1. ZrTeS₄ (P2/m, no. 10), under +5.4% shear between [100] and [010]: DFT (LDA) (remark: without LO-TO splitting) highest zone-center phonon 320 cm-1
2. ReRb₂CsO₄ (I4̄, no. 82), +0.8% equibiaxial strain in (001): DFT (r2SCAN) (remark: without LO-TO splitting) highest zone-center phonon 853 cm-1
3. FeSc₅Se₆ (P3̄1m, no. 162), at the lattice parameters of Sc₅FeTe₆: DFT (r2SCAN) (remark: doubtful: the cells may be in different spin or electronic states, so their differences needn't come from the stated change; without LO-TO splitting) highest zone-center phonon 163 cm-1
4. AlScYN₃ (P3m1, no. 156), uniaxially strained by -2% along [0001]: DFT-PBEsol (remark: without LO-TO splitting) highest zone-center phonon 666 cm-1
5. IrV₅ (Cmmm, no. 65): DFT-PBEsol (remark: without LO-TO splitting) highest zone-center phonon 335 cm-1
6. rock-salt SnTe (Fm-3m), -2.25% uniaxial strain along [001], other dimensions held: DFT (LDA) (remark: without LO-TO splitting) highest zone-center phonon 59 cm-1 [experiment: unstrained SnTe (rock salt, Fm-3m): zone-centre TO phonon 3.2 meV, or 25.8 cm⁻¹ (4 K)]
7. Cr₃Si (Pm3̄n, no. 223), -2.4% equibiaxial strain in (001): PET-OMat-S (machine-learned potential) (remark: without LO-TO splitting) highest zone-center phonon 457 cm-1
8. Ge₂C (I4̄m2, no. 119): hybrid DFT (HSE06) (remark: without LO-TO splitting) highest zone-center phonon 669 cm-1
9. Nb₂HfS₆ (P3̄1m, no. 162): r2SCAN+D3(BJ) (remark: without LO-TO splitting) highest zone-center phonon 373 cm-1
10. In4AlSb5 (I-4m2), +2.25% shear strain between [110] and [001]: DFT (r2SCAN) (remark: without LO-TO splitting) highest zone-center phonon 305 cm-1
11. InCaGeH (P3m1, no. 156): DFT (r2SCAN) (remark: without LO-TO splitting) highest zone-center phonon 1178 cm-1
12. Hf2Ti2O (P4/mmm): hybrid DFT (HSE06) (remark: without LO-TO splitting) highest zone-center phonon 479 cm-1